Task: estimate the revTPSS result for HfSn2SiO8 (Cmmm) (+3% biaxial strain in the (001) plane, other dimensions held).
Answer: mean electron effective mass 0.26 electron masses

Q: What does PBEsol+U give for Pb2HfTiO6 (P4mm) (+1.5% biaxial strain in the (100) plane)?
A: The mean electron effective mass is 0.33 electron masses.

Q: What does DFT-r2SCAN give for InGa3P4 (P3m1) (on the lattice of InGa3As4)?
A: The mean electron effective mass is 0.07 electron masses.

Q: What does PW91 give for a 2D sheet of AlCuTe2?
A: The mean electron effective mass is 0.20 electron masses.

Q: What does PBE+D3 give for SnGe2SiO8 (Immm, no. 71) (+4.5% axial strain in the [001] direction)?
A: The mean electron effective mass is 0.24 electron masses.

Q: What does DFT-r2SCAN give for a 2D sheet of ordered In0.5Ga0.5Te (remark: doubtful)?
A: The mean electron effective mass is 0.14 electron masses.

Q: What does DFT-r2SCAN give for GaAlN2 (P3m1)?
A: The mean electron effective mass is 0.27 electron masses.

Task: estimate the DFT-PBEsol result for zinc-blende AlP.
Answer: mean electron effective mass 0.32 electron masses